Simulation summary

a single Cu adatom on Cu(111) with Sb in a quarter of its top layer / r²SCAN+rVV10 (remark: the added element's arrangement is assumed) / distance to the nearest Cu atom (at its lowest site) 2.38 Å / height above the clean surface's outermost atom (at its lowest site) 1.05 Å / Bader charge (at its lowest site) 0.11 e / magnitude of its Hirshfeld spin moment (at its lowest site) 0.00 μB